DFT results

We ran DFT-PBEsol on cubic cobalt monosilicide (CoSi) (Fm-3m, #225) and found that its density of states N(E) averaged over approximately EF ± 0.2 eV is 0.732 states/eV per atom, its mean Fermi speed is 4.416 10⁵ m/s and its E − E(P213) is 762.0 meV/atom. We ran WC on tetragonal strontium zinc silicide SrZnSi3 (I4mm, #107) (fixed SrAuSi3 cell) (remark: doubtful) and found that its density of states N(E) averaged over approximately EF ± 0.2 eV is 0.330 states/eV per atom. We ran r2SCAN+rVV10 on L12 Cu3Zn (remark: doubtful) and found that its density of states N(E) averaged over approximately EF ± 0.2 eV is 0.267 states/eV per atom. When trigonal NbTiSe3Te (P3m1, #156) (+1.5% equibiaxial strain in (0001)) is calculated with DFT-r2SCAN (remark: doubtful: the average over energy may be far from the value at the Fermi level itself, and can even change the other way), the density of states N(E) averaged over approximately EF ± 0.2 eV is 0.880 states/eV per atom.